When an As_{Zr} center in HfZrO4 (P2_1, no. 4) (chemically ordered alloy) is calculated with DD-RSH-CAM (remark: this method missed its lab check), the transition level above valence band (+1/-1) is 3.27 eV and the transition level below conduction band (+1/-1) is 3.48 eV.

We ran r2SCAN on Cl_{C}–V_{C} in 4H-SiC (P6_3mc, no. 186) (at two h-type C lattice sites, spin moment 0 μB in the +1 charge state and 1 μB in the 0 charge state) (remark: this method missed its lab check) and found that its transition level above valence band (+1/0) is 2.07 eV and its transition level below conduction band (+1/0) is 0.54 eV.

We ran DD-RSH-CAM on a Pt_{i} center in tetragonal ZrO2 (remark: a lower state may be missing; spin-orbit coupling matters here, and is left out; less sure for a partly filled d or f shell; this method missed its lab check) and found that its transition level above valence band (+4/+2) is 3.14 eV, its transition level below conduction band (+4/+2) is 3.53 eV, its transition level above valence band (+2/0) is 4.11 eV and its transition level below conduction band (+2/0) is 2.55 eV.

When a Ta_{i} center in GaAl7N8 (Cm, no. 8) (chemically ordered alloy) is calculated with HSE06 (remark: a lower state may be missing; not converged with the cell's size; spin-orbit coupling matters here, and is left out; less sure for a partly filled d or f shell; a charge may not be stable; the host's gap may be too narrow; this method missed its lab check), the transition level above valence band (+1/0) is 3.66 eV, the transition level below conduction band (+1/0) is 1.57 eV, the transition level above valence band (0/-1) is 3.88 eV and the transition level below conduction band (0/-1) is 1.35 eV.

When Pt_i (intralayer) in free-standing monolayer 2H-MoS2 is calculated with r2SCAN+rVV10 (remark: the same atoms are lower as another defect; such values missed their lab check), the transition level above valence band (0/-1) is 1.74 eV, the transition level below conduction band (0/-1) is 0.03 eV and the transition level relative to the vacuum level (0/-1) is -4.42 eV.

We ran rev-vdW-DF2 on a vacancy of Cl in free-standing monolayer BiOCl (remark: a carrier spreads over the cell; one charge is never the lowest in HSE06 (negative U); such values missed their lab check) and found that its transition level above valence band (+1/0) is 2.62 eV, its transition level below conduction band (+1/0) is 0.13 eV, its transition level relative to the vacuum level (+1/0) is -5.04 eV, its transition level above valence band (0/-1) is 2.90 eV, its transition level below conduction band (0/-1) is -0.15 eV and its transition level relative to the vacuum level (0/-1) is -4.76 eV.

We ran DD-RSH-CAM on Re on Si's site in Si2ON2 (Cmc21) (remark: spin-orbit coupling matters here, and is left out; less sure for a partly filled d or f shell; the carriers may be the host's own; a charge may not be stable; the host's gap may be too wide) and found that its transition level above valence band (-3/-4) is 7.39 eV and its transition level below conduction band (-3/-4) is 0.72 eV.

We ran HSE06 on a Ge_{Se} center in γ-InSe (R3m, no. 160) (substitutional site 3a, coordination number 3 with In ligands, mean bond length at the site 2.65 Å) (remark: a charge may not be stable) and found that its transition level above valence band (-1/-2) is 1.11 eV and its transition level below conduction band (-1/-2) is 0.04 eV.

When a W_{i} center in As2Se3 (C2/m, no. 12) is calculated with G₀W₀@r2SCAN + r2SCAN+rVV10 relaxation energies (remark: a lower state may be missing; spin-orbit coupling matters here, and is left out; less sure for a partly filled d or f shell; a charge may not be stable; not converged with the cell's size; not checked against measurements), the transition level above valence band (0/-2) is 0.89 eV.

We ran DD-RSH-CAM on interstitial Si in C (Fd-3m) (remark: a lower state may be missing; not converged with the cell's size; a charge may not be stable; this method missed its lab check) and found that its transition level above valence band (-1/-2) is 5.42 eV and its transition level below conduction band (-1/-2) is 0.14 eV.

When Cd_Sn defect in a free-standing 1T-SnS2 monolayer is calculated with r2SCAN+rVV10 (remark: the same atoms are lower as another defect; such values missed their lab check), the transition level above valence band (+2/+1) is -0.62 eV, the transition level below conduction band (+2/+1) is 2.57 eV and the transition level relative to the vacuum level (+2/+1) is -7.73 eV.

We ran DD-RSH-CAM on a Si_{O} center in ferroelectric LiTaO3 and found that its transition level above valence band (+4/+2) is 5.23 eV, its transition level below conduction band (+4/+2) is 1.39 eV, its transition level above valence band (+2/0) is 5.50 eV, its transition level below conduction band (+2/0) is 1.13 eV, its transition level above valence band (0/-2) is 5.59 eV and its transition level below conduction band (0/-2) is 1.03 eV.